When a recoiling N atom in silicon nitride (β-Si3N4 structure, PKA off the threefold axes with 3 Si neighbors, 182-atom supercell, 0 K, recoil direction [0.1 -0.05 -0.05 1], 38° from the direction to a bonded neighbor, impact parameter 1.1 Å with the Si atom 1.4 Å ahead, single trajectory, PKA energy 20.6 eV) is calculated with RPBE on r2SCAN geometries (remark: not checked against measurements), the E_stored (relaxed defect configuration) is 10.50 eV.